Calculated properties

Q: What does strained cells' stresses (r²SCAN+rVV10) give for PbSn2GeTe4 [No. 8] (temperature: 600, carriers: electrons, doping: 19)?
A: The longitudinal modulus, as AMSET was given it is 64 GPa.

Task: estimate the strained cells' stresses (r²SCAN) result for β′-MoO3 [P21/c] (temperature: 900, bands: hse06, carriers: electrons, doping: 19).
Answer: longitudinal modulus, as AMSET was given it 90 GPa

Task: estimate the strained cells' stresses (r²SCAN+U) result for Sr5Cu2O8 [No. 139].
Answer: longitudinal modulus, as AMSET was given it 170 GPa

Task: estimate the strained cells' stresses (r²SCAN) result for Lu2Al3C3N [No. 194] (temperature: 900, bands: hse06, carriers: electrons, doping: 19).
Answer: longitudinal modulus, as AMSET was given it 379 GPa